DFT results

| formula | system | method | remark | result |
|---|---|---|---|---|
| amorphous InGa$_3$Zn$_2$O$_8$ capped with amorphous HfO$_2$ | O vacancy with added 2 H (charge +2; 5.9 Å into the amorphous InGa3Zn2O8 from the interface; nearest its centre are H at 1.0 Å, O at 1.7 Å and H at 1.8 Å) in a stack | PBEsol on HSE06 geometries | atoms' shifts narrowly missed their lab check; one small model of the interface; includes a wider rearrangement of the stack; atoms move off their sites; the passivant doesn't stay bonded at the defect | defect-induced chemical shift of the oxygen 1s binding energy (initial state, one atom, lower-valued of 2 environments at 2.9 Å from the defect centre) 0.49 eV; defect-induced O 1s core-level binding energy shift (initial-state approximation, single atom at 2.9 Å from the defect centre, higher-valued of 2 groups there) 0.59 eV; defect-induced initial-state ΔE$_B$(In 3d) for one atom at a distance of 3.0 Å from the defect center 0.31 eV; defect-induced initial-state ΔE$_B$(Ga 2p) for one atom at a distance of 3.1 Å from the defect center 0.50 eV; defect-induced initial-state ΔE$_B$(Zn 2p) for one atom at a distance of 3.4 Å from the defect center 0.20 eV; defect-induced initial-state ΔE$_B$(O 1s) for one atom at a distance of 3.6 Å from the defect center -0.56 eV |
| SiO$_2$/Si(111) | O dangling bond (backed by one Si) (charge +1; 4.2 Å into the amorphous SiO2 from the interface; nearest its centre are O at 0.0 Å, Si at 1.6 Å and Si at 1.6 Å) in a stack | PBEsol on HSE06 geometries | atoms' shifts narrowly missed their lab check; one small model of the interface; atoms move off their sites; the defect has rebonded away from its first site | defect-induced initial-state ΔE$_B$(O 1s) for one atom at a distance of 2.8 Å from the defect center 0.34 eV; defect-induced initial-state ΔE$_B$(O 1s) for one atom at a distance of 3.3 Å from the defect center 0.12 eV; defect-induced initial-state ΔE$_B$(Si 2p) for one atom at a distance of 3.4 Å from the defect center 0.09 eV; defect-induced initial-state ΔE$_B$(Si 2p) for one atom at a distance of 3.7 Å from the defect center 0.17 eV; defect-induced initial-state ΔE$_B$(O 1s) for one atom at a distance of 3.8 Å from the defect center 0.06 eV; defect-induced chemical shift of the oxygen 1s binding energy (initial state, one atom, lower-valued of 2 environments at 3.9 Å from the defect centre) 0.08 eV |
| amorphous In$_2$O$_3$ capped with amorphous HfO$_2$ | O vacancy with added S (charge +6; 2.2 Å into the amorphous HfO2 from the interface; nearest its centre are S at 0.0 Å, O at 1.5 Å and O at 1.5 Å) in a stack | PBEsol on HSE06 geometries | atoms' shifts narrowly missed their lab check; one small model of the interface; includes a wider rearrangement of the stack | defect-induced initial-state O 1s binding-energy shift averaged over 2 atoms 1.5 Å from the defect center (lower-valued of 2 site types at that distance) 2.72 eV; defect-induced O 1s core-level binding energy shift (initial-state approximation, single atom at 1.5 Å from the defect centre, higher-valued of 2 groups there) 3.05 eV; defect-induced initial-state ΔE$_B$(In 3d) for one atom at a distance of 2.7 Å from the defect center 1.04 eV; defect-induced initial-state ΔE$_B$(O 1s) for one atom at a distance of 2.9 Å from the defect center 0.74 eV; defect-induced initial-state ΔE$_B$(O 1s) for one atom at a distance of 3.0 Å from the defect center 0.87 eV; defect-induced chemical shift of the hafnium 4f binding energy (initial state, one atom, lower-valued of 2 environments at 3.1 Å from the defect centre) 0.79 eV |
| Hf$_{0.5}$Zr$_{0.5}$O$_2$/SiO$_2$/Si(001) | interstitial H (charge +1; 1.0 Å into the amorphous Hf0.5Zr0.5O2 from the SiO2/Hf0.5Zr0.5O2 interface nearest the channel's lower face; nearest its centre are H at 0.0 Å, O at 1.0 Å and Si at 2.2 Å) in a stack | PBEsol on HSE06 geometries | atoms' shifts narrowly missed their lab check; one small model of the interface | defect-induced initial-state ΔE$_B$(O 1s) for one atom at a distance of 1.0 Å from the defect center 2.20 eV; defect-induced initial-state ΔE$_B$(Si 2p) for one atom at a distance of 2.2 Å from the defect center 0.85 eV; defect-induced initial-state ΔE$_B$(O 1s) for one atom at a distance of 2.3 Å from the defect center 0.38 eV; defect-induced initial-state ΔE$_B$(O 1s) for one atom at a distance of 2.5 Å from the defect center 0.25 eV; defect-induced chemical shift of the oxygen 1s binding energy (initial state, one atom, lower-valued of 2 environments at 2.7 Å from the defect centre) 0.17 eV; defect-induced O 1s core-level binding energy shift (initial-state approximation, single atom at 2.7 Å from the defect centre, higher-valued of 2 groups there) 0.47 eV |
| SiO2 on GaN(1-100) | N vacancy with added 2 H (charge 0; spin moment 1 μB; 0.3 Å into the amorphous SiO2 from the interface; nearest its centre are O at 1.5 Å, H at 1.7 Å and H at 2.2 Å) in a stack | PBEsol on HSE06 geometries | atoms' shifts narrowly missed their lab check; one small model of the interface; atoms move off their sites; a lower structure may be missing | defect-induced initial-state ΔE$_B$(O 1s) for one atom at a distance of 1.5 Å from the defect center 1.26 eV; defect-induced initial-state ΔE$_B$(Si 2p) for one atom at a distance of 2.3 Å from the defect center -0.36 eV; defect-induced initial-state ΔE$_B$(Ga 2p) for one atom at a distance of 2.3 Å from the defect center -0.13 eV; defect-induced chemical shift of the oxygen 1s binding energy (initial state, one atom, lower-valued of 2 environments at 2.6 Å from the defect centre) -0.08 eV; defect-induced O 1s core-level binding energy shift (initial-state approximation, single atom at 2.6 Å from the defect centre, higher-valued of 2 groups there) 0.10 eV; defect-induced chemical shift of the gallium 2p binding energy (initial state, one atom, lower-valued of 2 environments at 2.8 Å from the defect centre) -0.25 eV |
| nitrided SiO2 on the polar faces of 4H-SiC | O vacancy (charge +1; spin moment 1 μB; 5.4 Å into the amorphous SiO2 from the interface at the C face (000-1) of 4H-SiC; nearest its centre are Si at 2.4 Å, O at 2.4 Å and O at 2.4 Å) in a stack | PBEsol on HSE06 geometries | atoms' shifts narrowly missed their lab check; one small model of the interface; the carrier is trapped on other atoms nearby | defect-induced initial-state ΔE$_B$(O 1s) for one atom at a distance of 2.8 Å from the defect center 0.44 eV; defect-induced initial-state ΔE$_B$(O 1s) for one atom at a distance of 3.0 Å from the defect center 1.05 eV; defect-induced initial-state ΔE$_B$(Si 2p) for one atom at a distance of 3.5 Å from the defect center 0.76 eV; defect-induced initial-state ΔE$_B$(Si 2p) for one atom at a distance of 3.8 Å from the defect center 0.36 eV; mean initial-state O 1s core-electron binding energy shift (ΔCEBE) induced by the defect on 2 atoms lying 3.8 Å from its centre 0.49 eV; defect-induced chemical shift of the silicon 2p binding energy (initial state, one atom, lower-valued of 2 environments at 4.0 Å from the defect centre) 0.23 eV |
| amorphous InGaZnO$_4$ capped with amorphous Al$_2$O$_3$ | O vacancy (charge +2; 3.9 Å into the amorphous InGaZnO4 from the interface; nearest its centre are O at 1.7 Å, Ga at 1.8 Å and O at 1.8 Å) in a stack | PBEsol on HSE06 geometries | atoms' shifts narrowly missed their lab check; one small model of the interface; includes a wider rearrangement of the stack; an unsure alignment | defect-induced O 1s core-level binding energy shift (initial-state approximation, single atom at 3.2 Å from the defect centre, higher-valued of 2 groups there) 0.46 eV; defect-induced initial-state ΔE$_B$(O 1s) for one atom at a distance of 3.3 Å from the defect center 0.52 eV; defect-induced initial-state ΔE$_B$(Zn 2p) for one atom at a distance of 3.5 Å from the defect center 0.03 eV; defect-induced initial-state ΔE$_B$(O 1s) for one atom at a distance of 3.5 Å from the defect center 0.50 eV; defect-induced initial-state ΔE$_B$(Ga 2p) for one atom at a distance of 3.6 Å from the defect center 0.45 eV |
| amorphous InGaZnO$_4$ capped with amorphous HfO$_2$ | Ga vacancy with added 2 H (charge +2; spin moment 1 μB; 2.3 Å into the amorphous InGaZnO4 from the interface; nearest its centre are O at 1.7 Å, O at 2.0 Å and H at 2.3 Å) in a stack | PBEsol on HSE06 geometries | atoms' shifts narrowly missed their lab check; one small model of the interface; includes a wider rearrangement of the stack; atoms move off their sites | defect-induced initial-state ΔE$_B$(O 1s) for one atom at a distance of 1.7 Å from the defect center 3.58 eV; defect-induced initial-state ΔE$_B$(O 1s) for one atom at a distance of 2.0 Å from the defect center 3.73 eV; defect-induced initial-state ΔE$_B$(O 1s) for one atom at a distance of 2.5 Å from the defect center 0.14 eV; defect-induced initial-state ΔE$_B$(In 3d) for one atom at a distance of 2.7 Å from the defect center 0.45 eV; defect-induced initial-state ΔE$_B$(O 1s) for one atom at a distance of 2.8 Å from the defect center 0.35 eV; initial-state O 1s core-level shift (CLS) in binding energy due to the defect for a single atom at 2.9 Å from its centre (3rd highest in value of 3 inequivalent sites there) -0.23 eV |
| a-SiO$_2$ on a-InGaZnO$_4$ (model 2) | O vacancy with added 2 H (charge +2; 1.1 Å into the amorphous SiO2 from the interface; nearest its centre are H at 1.3 Å, In at 1.4 Å and O at 1.6 Å) in a stack | PBEsol on HSE06 geometries | atoms' shifts narrowly missed their lab check; one small model of the interface | defect-induced initial-state ΔE$_B$(O 1s) for one atom at a distance of 5.0 Å from the defect center 0.65 eV |
| HfO$_2$ on the In-terminated InAs(001) surface | In dangling bond (backed by two As and one O) with Si in place of the In (charge +1; spin moment 1 μB; 0.1 Å into the InAs from the interface; nearest its centre are Si at 0.0 Å, O at 1.7 Å and O at 1.7 Å) in a stack | PBEsol on HSE06 geometries | atoms' shifts narrowly missed their lab check; one small model of the interface | defect-induced chemical shift of the oxygen 1s binding energy (initial state, one atom, lower-valued of 2 environments at 1.7 Å from the defect centre) 0.60 eV; defect-induced O 1s core-level binding energy shift (initial-state approximation, single atom at 1.7 Å from the defect centre, higher-valued of 2 groups there) 1.18 eV; defect-induced initial-state ΔE$_B$(As 3d) for one atom at a distance of 2.4 Å from the defect center 0.18 eV; defect-induced initial-state ΔE$_B$(Hf 4f) for one atom at a distance of 2.9 Å from the defect center 0.41 eV; defect-induced initial-state ΔE$_B$(O 1s) for one atom at a distance of 3.1 Å from the defect center 0.26 eV; defect-induced initial-state ΔE$_B$(As 3d) for one atom at a distance of 3.3 Å from the defect center -0.01 eV |
| amorphous SiO$_2$ capped with amorphous HfO$_2$ | O vacancy with added H (charge -1; 1.5 Å into the amorphous HfO2 from the interface; nearest its centre are H at 0.0 Å, Hf at 2.0 Å and Hf at 2.1 Å) in a stack | PBEsol on HSE06 geometries | atoms' shifts narrowly missed their lab check; one small model of the interface | defect-induced initial-state ΔE$_B$(O 1s) for one atom at a distance of 2.6 Å from the defect center 0.00 eV; defect-induced initial-state ΔE$_B$(O 1s) for one atom at a distance of 2.8 Å from the defect center -0.47 eV; defect-induced initial-state ΔE$_B$(O 1s) for one atom at a distance of 2.9 Å from the defect center -0.01 eV; defect-induced initial-state ΔE$_B$(O 1s) for one atom at a distance of 3.0 Å from the defect center -0.11 eV; defect-induced initial-state ΔE$_B$(O 1s) for one atom at a distance of 3.1 Å from the defect center -0.27 eV; defect-induced initial-state ΔE$_B$(O 1s) for one atom at a distance of 3.5 Å from the defect center -0.08 eV |
| Si$_4$O$_5$N$_2$/Si(001) | interstitial O (charge 0; 0.5 Å into the Si from the interface; nearest its centre are O at 0.0 Å, Si at 1.6 Å and Si at 1.7 Å) in a stack | PBEsol on HSE06 geometries | atoms' shifts narrowly missed their lab check; one small model of the interface | defect-induced initial-state ΔE$_B$(O 1s) for one atom at a distance of 3.1 Å from the defect center -0.08 eV; defect-induced initial-state ΔE$_B$(O 1s) for one atom at a distance of 3.2 Å from the defect center -0.02 eV; defect-induced initial-state ΔE$_B$(Si 2p) for one atom at a distance of 3.2 Å from the defect center -0.15 eV; defect-induced initial-state ΔE$_B$(O 1s) for one atom at a distance of 3.3 Å from the defect center 0.03 eV; defect-induced chemical shift of the silicon 2p binding energy (initial state, one atom, lower-valued of 2 environments at 3.4 Å from the defect centre) 0.00 eV; defect-induced Si 2p core-level binding energy shift (initial-state approximation, single atom at 3.4 Å from the defect centre, higher-valued of 2 groups there) 0.15 eV |
| HfO2/SiO2 on Si0.75Ge0.25(001) strained to Si | Si dangling bond (backed by two Ge and one Si) with Sb in place of the Si (charge 0; 0.2 Å into the Si0.75Ge0.25 from the Si0.75Ge0.25/SiO2 interface at the channel's lower face; nearest its centre are Sb at 0.0 Å, Ge at 2.6 Å and Ge at 2.6 Å) in a stack | PBEsol on HSE06 geometries | atoms' shifts narrowly missed their lab check; one small model of the interface; the alloy is an ordered stand-in | defect-induced initial-state ΔE$_B$(O 1s) for one atom at a distance of 3.8 Å from the defect center 0.03 eV; mean initial-state Si 2p core-electron binding energy shift (ΔCEBE) induced by the defect on 2 atoms lying 3.8 Å from its centre -0.01 eV; mean initial-state Si 2p core-electron binding energy shift (ΔCEBE) induced by the defect on 3 atoms lying 3.9 Å from its centre 0.00 eV; defect-induced initial-state ΔE$_B$(Si 2p) for one atom at a distance of 4.0 Å from the defect center 0.01 eV |
| amorphous Al$_2$O$_3$ layer on beta-Ga$_2$O$_3$($\bar{2}$01) | interstitial H (charge +1; 4.5 Å into the amorphous Al2O3 from the interface; nearest its centre are H at 0.0 Å, O at 1.0 Å and O at 1.8 Å) in a stack | PBEsol on HSE06 geometries | atoms' shifts narrowly missed their lab check; one small model of the interface; the glass has partly ordered; includes a wider rearrangement of the stack | defect-induced initial-state ΔE$_B$(O 1s) for one atom at a distance of 1.0 Å from the defect center 0.97 eV; defect-induced initial-state ΔE$_B$(O 1s) for one atom at a distance of 1.8 Å from the defect center 0.27 eV; defect-induced initial-state ΔE$_B$(Al 2p) for one atom at a distance of 2.3 Å from the defect center 0.47 eV; defect-induced initial-state ΔE$_B$(Al 2p) for one atom at a distance of 2.4 Å from the defect center 0.39 eV; defect-induced initial-state ΔE$_B$(O 1s) for one atom at a distance of 2.4 Å from the defect center 0.05 eV; defect-induced initial-state ΔE$_B$(Al 2p) for one atom at a distance of 2.6 Å from the defect center 0.50 eV |
| orthorhombic Hf$_{0.5}$Zr$_{0.5}$O$_2$ thin film between (111)-oriented TiN electrodes, with 5.6 additional oxygen atoms per square nanometer | Si on Hf's site (2.0 Å into the orthorhombic Hf0.5Zr0.5O2 from the electrode's outer plane that the polarization points towards; nearest its centre are Si at 0.0 Å, O at 1.7 Å and O at 1.8 Å) in a stack | PBEsol on r2SCAN geometries | atoms' shifts narrowly missed their lab check; one small model of the interface; the oxide has a head-to-head domain wall; includes a wider rearrangement of the stack; atoms move off their sites | defect-induced initial-state ΔE$_B$(O 1s) for one atom at a distance of 3.0 Å from the defect center -0.88 eV; defect-induced chemical shift of the oxygen 1s binding energy (initial state, one atom, lower-valued of 2 environments at 3.1 Å from the defect centre) -0.36 eV; defect-induced O 1s core-level binding energy shift (initial-state approximation, single atom at 3.1 Å from the defect centre, higher-valued of 2 groups there) -0.22 eV; defect-induced chemical shift of the oxygen 1s binding energy (initial state, one atom, lower-valued of 2 environments at 3.3 Å from the defect centre) -0.71 eV; defect-induced O 1s core-level binding energy shift (initial-state approximation, single atom at 3.3 Å from the defect centre, higher-valued of 2 groups there) -0.12 eV; defect-induced initial-state ΔE$_B$(N 1s) for one atom at a distance of 3.4 Å from the defect center 0.00 eV |
| amorphous In$_3$GaZn$_2$O$_8$ capped with amorphous HfO$_2$ | O vacancy (charge +2; 5.5 Å into the amorphous HfO2 from the interface; nearest its centre are O at 1.3 Å, Hf at 2.1 Å and Hf at 2.2 Å) in a stack | PBEsol on HSE06 geometries | atoms' shifts narrowly missed their lab check; one small model of the interface; includes a wider rearrangement of the stack; atoms move off their sites | defect-induced chemical shift of the oxygen 1s binding energy (initial state, one atom, lower-valued of 2 environments at 3.3 Å from the defect centre) 0.15 eV; defect-induced O 1s core-level binding energy shift (initial-state approximation, single atom at 3.3 Å from the defect centre, higher-valued of 2 groups there) 0.56 eV; defect-induced initial-state ΔE$_B$(O 1s) for one atom at a distance of 3.5 Å from the defect center 0.38 eV; defect-induced initial-state ΔE$_B$(Hf 4f) for one atom at a distance of 3.5 Å from the defect center 0.17 eV; defect-induced initial-state ΔE$_B$(Hf 4f) for one atom at a distance of 3.7 Å from the defect center 0.32 eV |
| amorphous In$_3$GaZn$_2$O$_8$ capped with amorphous Al$_2$O$_3$ | O vacancy (charge +2; 0.6 Å into the amorphous In3GaZn2O8 from the interface; nearest its centre are O at 2.0 Å, Al at 2.0 Å and In at 2.3 Å) in a stack | PBEsol on HSE06 geometries | atoms' shifts narrowly missed their lab check; one small model of the interface; includes a wider rearrangement of the stack; atoms move off their sites | defect-induced initial-state ΔE$_B$(O 1s) for one atom at a distance of 2.0 Å from the defect center 2.28 eV; defect-induced initial-state ΔE$_B$(Al 2p) for one atom at a distance of 2.0 Å from the defect center 1.23 eV; defect-induced initial-state ΔE$_B$(In 3d) for one atom at a distance of 2.3 Å from the defect center 0.80 eV; mean initial-state O 1s core-electron binding energy shift (ΔCEBE) induced by the defect on 2 atoms lying 2.7 Å from its centre 0.54 eV; defect-induced initial-state ΔE$_B$(O 1s) for one atom at a distance of 2.8 Å from the defect center 0.23 eV; defect-induced initial-state ΔE$_B$(O 1s) for one atom at a distance of 2.9 Å from the defect center 0.42 eV |
| amorphous Al$_2$O$_3$/monolayer WSe$_2$ stack | O dangling bond (backed by one Al) (charge -1; 1.7 Å into the amorphous Al2O3 from the interface; nearest its centre are O at 0.0 Å, H at 1.0 Å and Al at 1.8 Å) in a stack | PBEsol on HSE06+D3(BJ) geometries | atoms' shifts narrowly missed their lab check; one small model of the interface; includes a wider rearrangement of the stack; a bond of the stack has broken; the defect has rebonded away from its first site | defect-induced O 1s BE shift without final-state effects (one atom 2.7 Å from the defect center, maximum signed value of the 3 site types there) 1.06 eV; defect-induced chemical shift of the oxygen 1s binding energy (initial state, one atom, lower-valued of 2 environments at 2.9 Å from the defect centre) -2.91 eV; defect-induced O 1s core-level binding energy shift (initial-state approximation, single atom at 2.9 Å from the defect centre, higher-valued of 2 groups there) -0.01 eV; defect-induced initial-state ΔE$_B$(O 1s) for one atom at a distance of 3.2 Å from the defect center -0.11 eV; defect-induced chemical shift of the aluminum 2p binding energy (initial state, one atom, lower-valued of 2 environments at 3.3 Å from the defect centre) -1.10 eV; defect-induced Al 2p core-level binding energy shift (initial-state approximation, single atom at 3.3 Å from the defect centre, higher-valued of 2 groups there) -0.19 eV |